Simulation summary

compound  symmetry  system  functional  remark  result
Th2TiO6  C2/c  O vacancy  r2SCAN, against HSE06's band edges  -  defect's deepest level, from the nearer band edge 1.56 eV
MgIn2Te4  R-3m  -  r2SCAN+rVV10  -  magnetic moment 0.0 μB/atom
ZnAlSbTe  Pca21  -  HSE06  -  theoretical band gap 2.0 eV
(100) Zr3UC4 surface  I4/mmm, No. 139  -  RPBE  -  adsorption energy of N by RPBE -0.48 eV
Mg5Sb4O15  P1, No. 1  -  r²SCAN  -  bulk modulus 161 GPa
CaBaH4  P4/nmm, No. 129  -  r²SCAN  -  static dielectric constant 10
Zn8Mg30Li2O39  P4/mmm, No. 123  Vac_O^× center, O-rich limit  r²SCAN  -  formation energy 4.6 eV
Mg3Ti4N4  P-3m1  (0001) surface  r²SCAN  on (0001), next to Mg  energy of H2O's fragments side by side in r2SCAN -2.69 eV